Formula & Space group & System & Theory & Result \\
\hline
trigonal TiVSiC$_3$ & P3m1 & at 3 GPa & HSE06 & lowest optical phonon at the zone centre (negative if imaginary) 110.1 cm⁻¹ \\
rhombohedral In$_3$Ga$_2$B$_2$Bi$_7$ & R3m & - & PET-OMAD-S (machine-learned potential) & volume 30.6 Å³/atom \\
orthorhombic Zn$_3$Si & Pmm2 & on the lattice of Cu3Si & LDA & density of states within about 0.2 eV of the Fermi level 0.309 states/eV per atom; mean Fermi velocity 11.09 10⁵ m/s \\
orthorhombic SnHgCu$_2$Se$_2$Te$_2$ & Fmm2 & +0.5% uniaxial strain along [010] & optB88-vdW & density of states within about 0.2 eV of the Fermi level 0.138 states/eV per atom; energy relative to the unstrained cell 0.117 meV/atom; uniaxial stress, positive in tension 0.206 GPa \\
ZrTa5Al3C3 & Cm & - & HSE03 & volume 14.6 Å³/atom \\
ZrNiGe & P4/nmm & - & r2SCAN & formation energy -0.79 eV/atom \\
tetragonal SnPb$_4$Te$_5$ & I4/mmm & - & MACE-MPA-0 (machine-learned potential) & bulk modulus 38 GPa \\
trigonal Cd$_3$BeMg$_2$Te$_6$ & P3m1 & - & r2SCAN & mean electron effective mass 0.15 m_e \\
SrPd2SnP & I4mm & - & PET-OMAD-S (machine-learned potential) & bulk modulus 85 GPa \\
trigonal Al$_5$Ag & P-3m1 & - & PET-OMat-S (machine-learned potential) & shear modulus (Hill average) 26.31 GPa; Young's modulus (Hill average) 70.81 GPa; elastic constant C11 108.2 GPa; elastic constant C12 56.56 GPa; elastic constant C13 61.86 GPa; elastic constant C33 110.5 GPa \\
HfIn3N4 & Pm-3m & +1.6% biaxial strain in the (110) plane & TPSS & volume 13.1 Å³/atom \\
ZrMoRu & I4mm & - & r2SCAN & formation energy -0.10 eV/atom \\
tetragonal BiZnTi & I4/mmm & - & mBEEF & calculated band gap 0.00 eV \\
hexagonal SnCrO$_2$ & P6$_3$/mmc & -0.75% biaxial strain in the (11-20) plane & TASK & net magnetic moment 0.75 μB/atom \\
tetragonal Ni$_2$PtPd & P4/mmm & on the lattice of FePtNi2 & LDA & net magnetic moment 0.22 μB/atom \\
monoclinic ordered Mg$_{0.75}$Cd$_{0.25}$O & C2/m & - & r2SCAN & hole mass (harmonic mean over directions) 1.226 m_e \\